DFT results

With a mean-field microkinetic model on r2SCAN+rVV10//rev-vdW-DF2 (worse than guessing on published processes), we obtain for thermal ALD of Al3Ti on Al-terminated Al3Ti(110) from Ti(N(CH3)2)3Cp, then AlH3(N(CH3)3) (doses: 10 Pa for 2 s then 100 Pa for 10 s, with 5 s purges) (remark: this model missed its lab check; the model has no sink for the precursor's carbon, so any that stays limits growth; saturation is unsure, as dense layers rebuild the surface; the cycles deposit an excess of the co-reactant's metal, with solid Al4C3 favoured; the co-reactant alone keeps depositing its own metal) a net Al growth per cycle at 100 °C of 22000 atoms/nm² and a net Ti growth per cycle at 100 °C of 0.00 atoms/nm².